DFT results

We ran LAK on r2SCAN geometries on a Ga atom (bonded to 6 O; to 5 O without the defect; 2.57 Å from the defect) at an O vacancy (charge +2; the missing O was bonded to 1 In and 2 Ga; nearest metals In at 1.9 Å, Ga at 2.0 Å, Ga at 2.6 Å, Ga at 2.7 Å and In at 3.3 Å) in amorphous oxide of In and Ga in the atomic ratio 1:5 (remark: such values missed their lab check; a learned potential made the glass; includes a lasting rearrangement of the glass) and found that its quadrupole interaction constant C_Q of the ⁷¹Ga nucleus is -11.5 MHz. When a Ga atom (with a share of the trapped electrons; neighbours O at 1.86, 1.91 and 2.00 Å; nearest metal In at 2.85 Å; 3.43 Å from the defect) at an O vacancy holding one H (charge -1; as H on metal; the missing O was bonded to 2 In and 2 Ga; nearest metals Ga at 1.8 Å, In at 2.3 Å, In at 2.6 Å, Ga at 3.4 Å and Ga at 3.5 Å) in amorphous oxide of In and Ga in the atomic ratio 3:1 is calculated with LAK on r2SCAN geometries (remark: such values missed their lab check; a learned potential made the glass; the structure isn't a minimum in HSE06; it may ionize in a larger cell; metals trap two of the electrons, and in HSE06 such forms are almost never as stable as charge +1; includes a lasting rearrangement of the glass; the sign means little, as η is near 1), the quadrupole interaction constant C_Q of the ⁷¹Ga nucleus is 16.3 MHz and the asymmetry ηQ of the quadrupole coupling tensor is 0.98. When a Ga atom (with a share of the trapped electrons; neighbours O at 1.92, 1.93 and 1.94 Å; nearest metal Zn at 2.41 Å; 3.89 Å from the defect) at an O vacancy holding one H (charge -1; as H on metal; the missing O was bonded to 1 Ga and 3 Zn; nearest metals Ga at 1.8 Å, Zn at 2.0 Å, Zn at 2.0 Å, Zn at 2.6 Å and In at 3.3 Å) in amorphous indium gallium zinc oxide with an atomic ratio of In:Ga:Zn = 1:3:6 is calculated with r2SCAN (remark: such values missed their lab check; a learned potential made the glass; it may ionize in a larger cell; metals trap two of the electrons, and in HSE06 such forms are almost never as stable as charge +1; the sign means little, as η is near 1), the quadrupole interaction constant C_Q of the ⁷¹Ga nucleus is -18.6 MHz and the asymmetry ηQ of the quadrupole coupling tensor is 0.90. We ran r2SCAN with semicore states on a Ga atom (bonded to 6 O at 1.91 to 2.19 Å) in amorphous indium gallium zinc oxide with an atomic ratio of In:Ga:Zn = 1:4:1 (quenched, defect-free, sample ID 6) (remark: such values missed their lab check; a learned potential made the glass) and found that its quadrupole interaction constant C_Q of the ⁷¹Ga nucleus is 18.9 MHz. We ran r2SCAN with semicore states on a Ga atom (bonded to 5 O at 1.85 to 2.32 Å) in amorphous indium gallium zinc oxide with an atomic ratio of In:Ga:Zn = 2:3:1 (quenched, defect-free, sample ID 4) (remark: such values missed their lab check; a learned potential made the glass) and found that its quadrupole interaction constant C_Q of the ⁷¹Ga nucleus is 22.7 MHz. When a Ga atom (bonded to 5 O; 3.22 Å from the defect) at interstitial H (charge +1; as a hydroxyl; nearest metals Ga at 2.5 Å, In at 2.6 Å, Ga at 2.6 Å, Ga at 2.7 Å and In at 2.8 Å) in amorphous In-Ga oxide (In:Ga = 1:1) is calculated with r2SCAN (remark: such values missed their lab check; a learned potential made the glass; includes a lasting rearrangement of the glass), the quadrupole interaction constant C_Q of the ⁷¹Ga nucleus is -17.8 MHz and the asymmetry ηQ of the quadrupole coupling tensor is 0.68. We ran r2SCAN with semicore states on a Ga atom (bonded to 4 O at 1.81 to 1.95 Å) in amorphous oxide of In and Ga in the atomic ratio 2:1 (quenched, defect-free, sample ID 3) (remark: such values missed their lab check; a learned potential made the glass) and found that its quadrupole interaction constant C_Q of the ⁷¹Ga nucleus is -11.9 MHz. We ran HSE06 on r2SCAN geometries on a Ga atom (bonded to 4 O; 2.93 Å from the defect) at an O vacancy (charge +2; the missing O was bonded to 1 Ga and 2 Zn; nearest metals Ga at 2.3 Å, Zn at 2.4 Å, Zn at 2.9 Å, Ga at 2.9 Å and Ga at 3.1 Å) in amorphous oxide of Ga and Zn in the atomic ratio 1:1 (remark: such values missed their lab check; a learned potential made the glass) and found that its quadrupole interaction constant C_Q of the ⁷¹Ga nucleus is 6.3 MHz.